Simulation summary

Task: estimate the harmonic transition-state theory on r2SCAN+rVV10//rev-vdW-DF2 result for MoCl4(ads) → MoCl3(ads) + Cl(ads) on MoSi2(112) (tetragonal, Si termination, H precoverage 7.3 nm⁻²) (1.24 nm² cell) (remark: the same calculation in rev-vdW-DF2 missed its lab check on clean surfaces' barriers; the layer rearranges into a higher form than its reference, and a lower one may exist; may be too fast, as any rise to the separated fragments isn't counted).
Answer: log10 of the forward rate constant in s⁻¹ at 200 °C 10.2, log10 of the forward rate constant in s⁻¹ at 300 °C 10.7, log10 of the forward rate constant in s⁻¹ at 400 °C 11.1 and log₁₀ of the reaction probability per gas-surface collision at 300 °C, without blocking by the layer 0.0

Q: What does r2SCAN on HSE06 geometries give for a nitrogen–magnesium defect pair (N_O–Mg_Hf) in polar orthorhombic hafnium oxide (Pca2_1) (charge +2, spin 1/2, on the O site with 3 Hf at a mean 2.10 Å, about C1 symmetry, nucleus: O with 1 N at 1.36 Å, 2 Hf at 2.24 to 2.39 Å and 1 Mg at 2.36 Å, 1.36 Å from the atom with the most spin) (remark: the electron may be partly the host's own)?
A: The oxygen-17 quadrupole coupling constant (QCC) is -12.7 MHz and the Voronoi atomic spin population ρ is 0.134 electrons.

Q: What does DFT (r2SCAN) give for an O atom (bonded to 3 In and 1 Zn; 3.67 Å from the defect) at interstitial H (charge -1; as a hydroxyl; nearest metals Zn at 2.2 Å, In at 2.4 Å, In at 2.5 Å, In at 2.7 Å and In at 3.1 Å) in amorphous indium-zinc oxide (5:1 In:Zn) (remark: not checked against measurements; a learned potential made the glass; the structure isn't a minimum in HSE06; it may ionize in a larger cell; metals trap two of the electrons, and in HSE06 such forms are almost never as stable as charge +1; includes a lasting rearrangement of the glass; without the cell's charged background, about 0.2 eV higher per unit of positive charge; with the core hole its sign may differ)?
A: The O 1s XPS binding energy shift (initial-state approximation) referenced to the mean of all O sites in the defect-free film is 0.06 eV and the ΔE_B(O 1s, initial state) with respect to the same site in the defect-free cell is 0.06 eV.

Task: estimate the harmonic transition-state theory on RPBE//rev-vdW-DF2 result for the reaction Ru(CH3)Cp(CO)2* → Ru(cyclo[CCHCHCHCH])(CH3)(CO)2* + H* on Ru(0001) (remark: a ligand is bound by another atom than usual; an adsorbate's ring lies on the surface, and has nearly left its metal; it probably has a faster way to split).
Answer: log10 of the reverse reaction rate per site in s⁻¹ at unit coverages and 300 °C -1.2

Task: estimate the DD-PBE0 on HSE06 geometries result for Cr on Ti's site in anatase TiO2 (I41/amd) (charge 0, spin 1, about C2v symmetry, nucleus: Ti with 6 O at 1.86 to 2.04 Å, 3.02 Å from the atom with the most spin, mean of 2 alike) (remark: hardly checked against measurements for such a metal).
Answer: ⁴⁷Ti isotropic hyperfine coupling constant -3.19 MHz and ⁴⁷Ti anisotropic hyperfine coupling b (A∥ = a + 2b) -0.32 MHz

Task: estimate the ωB97X-D3(BJ) result for the oxidative addition (OA) saddle point of the gas-phase reaction MoI4 + N2H4 → Mo(NH2)2I4 (triplet path, step 1 of 2).
Answer: magnitude of the imaginary vibrational frequency 142 cm-1, q_Hirshfeld (first reactant fragment) -0.29 e and total spin population on the atoms of the first reactant 1.93

Task: estimate the hybrid DFT (HSE06) result for interstitial H near the interface of SiO2 on Si(110) (3.0 Å into the amorphous SiO2 from interface 2, bonded to 1 O at charge +1, bonded to 1 Si at charge -1) (remark: one site in one model; one charge is only metastable; its depth differs with its charge; this method missed its lab check; includes rebonding).
Answer: configuration-coordinate difference ΔQ between the +1 and -1 charge states 5.4 amu^½ Å

Task: estimate the hybrid DFT (HSE06) result for silver in an interstitial position (Ag_i) in α-alumina (charge 0, spin 1/2, about C3 symmetry, nucleus: O with 4 Al at 1.86 to 1.99 Å, 3.39 Å from the atom with the most spin, mean of 3 alike) (remark: this charge is never the stable one).
Answer: isotropic ¹⁷O hyperfine constant A_iso -7.22 MHz, anisotropic ¹⁷O hyperfine coupling constant b (A∥ = a + 2b) -0.61 MHz, oxygen-17 quadrupole coupling constant (QCC) 2.43 MHz, asymmetry parameter η 0.42, Voronoi atomic spin population ρ 0.006 electrons and integrated s spin density inside the atomic PAW sphere 0.001 electrons